| Formula | Space group | System | Functional | Result |
|---|---|---|---|---|
| Mn3NiAl4 | Pmmm | - | GGA-PBEsol | density of states within about 0.2 eV of the Fermi level 0.795 states/eV per atom; spin polarisation near the Fermi level -66.98 %; largest spin moment on one atom 1.964 μB |
| cubic Laves phase uranium dialuminide | - | - | HSE | density of states within about 0.2 eV of the Fermi level 0.333 states/eV per atom; spin polarisation near the Fermi level -16.97 %; largest spin moment on one atom 2.528 μB |
| Nb2Ni | Fmmm | same cell size and shape as Nb2Pd | HISS | density of states within about 0.2 eV of the Fermi level 0.657 states/eV per atom; mean Fermi velocity 5.536 10⁵ m/s |
| Pd7In | I4/mmm | - | OFR2 | density of states within about 0.2 eV of the Fermi level 1.246 states/eV per atom |
| Pt5Sn2 | P4/mmm | +2% strain along the [110] axis, no transverse cell relaxation | HSE | density of states within about 0.2 eV of the Fermi level 0.165 states/eV per atom |
| AgW3 | Fm-3m | - | r²SCAN | density of states within about 0.2 eV of the Fermi level 1.150 states/eV per atom |
| germanium carbide | P3m1 | ε_biax = -2% in the (0001) plane | rev-vdW-DF2 | density of states within about 0.2 eV of the Fermi level 0.185 states/eV per atom; energy relative to the unstrained cell 9.800 meV/atom; mean in-plane stress, positive in tension -6.444 GPa |
| CuIn2Bi | R3m | P = 6 GPa | HSE | density of states within about 0.2 eV of the Fermi level 0.344 states/eV per atom; mean Fermi velocity 11.10 10⁵ m/s |